Calculated properties

With r2SCAN+rVV10, we obtain for MnO4Rb (P21/c, monoclinic) a ρ_calc of 3.34 g/cc, a decomposition energy ΔE_d (compound minus competing phases) of 51 meV atom⁻¹ and an E_coh per atom of 4.20 eV atom⁻¹. Experimentally, MnO4Rb (Pnma) has a density of 3.24 g/cm³.